First-principles data

Compound  System  Functional  Remark  Barrier to diffuse 10 Å from its lowest-energy site [eV]
additional titanium atom in the amorphous La₂O₃ matrix  total charge +4, sample mean over the set of cells  PBEsol on r2SCAN geometries  not checked against measurements; a learned potential made the glass; a saddle is unconfirmed; a lower path may be missing; the glass settles at the lowest site, which raises the barrier  7.98